Computed values

1. monoclinic Zr8Co2Rh (space group C2/m): DFT (r2SCAN) reflectivity at 450 nm 54 %, reflectivity at 550 nm 54 %, reflectivity at 633 nm 56 %, reflectivity at 650 nm 57 %
2. trigonal SrBiPtO6 (space group P312): DFT (r2SCAN) net magnetic moment μ 0.11 Bohr magnetons per atom
3. orthorhombic Li2HgSI2 (space group Cmc21): r²SCAN+rVV10 energy above hull (E_hull) 0.0 meV per atom, cohesive energy E_c 2.66 eV atom⁻¹, calculated density 4.72 g/cm^3, formation energy per atom including spin-orbit coupling -0.988 eV atom⁻¹
4. Cu2BS3 (space group Cc): DFT (r2SCAN) average atomic basin volume of copper from Bader analysis 12.6 Å^3, average atomic basin volume of boron from Bader analysis 4.0 Å^3, average atomic basin volume of sulfur from Bader analysis 20.6 Å^3
5. monoclinic NiRh3Pt (space group C2/m): DFT (r2SCAN) mean net atomic charge of Ni from Bader analysis 0.33 e, mean net atomic charge of Rh from Bader analysis 0.02 e, mean net atomic charge of Pt from Bader analysis -0.39 e
6. rhombohedral Cs4La3ErS8 (space group R-3m): r²SCAN+rVV10 VB1–VB2 splitting 0.00 eV
7. orthorhombic CsNpNbO6 (space group Imma): r²SCAN+U energy above hull (E_hull) 0.0 meV per atom, calculated density 5.98 g/cm^3
8. YPtAu (space group I4mm): DFT (r2SCAN) real part of the dielectric constant at a wavelength of 633 nm -2.8, ε_2 at 633 nm 16
9. monoclinic Y4CuO7 (space group C2/m): r²SCAN+U volume 12.9 Å^3/atom
10. cubic MgZrCoRh (space group F-43m): DFT (r2SCAN) volume 15.7 Å^3/atom
11. monoclinic Pd8GeBi2 (space group C2/m): DFT (r2SCAN) reflectivity at 450 nm 51 %, reflectivity at 550 nm 57 %, reflectivity at 633 nm 60 %, reflectivity at 650 nm 60 %
12. rhombohedral NaSr3RuO6 (space group R-3c): DFT (r2SCAN) B/G 1.73, longitudinal elastic wave velocity (v_l) 5.96 km/s, shear-wave speed c_s 3.40 km/s, Debye sound velocity v_D 3.78 km/s, Debye temperature T_D 467 K, κ_ph,min 1.2 W/mK
13. RhIrB (space group Fdd2): DFT (r2SCAN) average atomic basin volume of rhodium from Bader analysis 14.5 Å^3, average atomic basin volume of iridium from Bader analysis 15.5 Å^3, average atomic basin volume of boron from Bader analysis 6.1 Å^3
14. triclinic MnH10C8O12 (space group P-1): r²SCAN+U+rVV10 conduction-band effective mass along a 1.1 m_e, m_e* at 2° from the (010) plane normal 33 m_e
15. orthorhombic Cs2KInSb2 (space group Ibam): r²SCAN+rVV10 shifted to the HSE06 gap calculated blueshift of the absorption onset from the bandgap 0.17 eV, direct absorption edge (α = 10 μm⁻¹) 1.94 eV, direct absorption coefficient at 589 nm 9.9 per μm, ideal solar cell efficiency for a 0.5 μm thick absorber with direct absorption only 26.8 %
16. cubic PdAgZnGa (space group F-43m): DFT (r2SCAN) N(E_F) 0.28 per eV per atom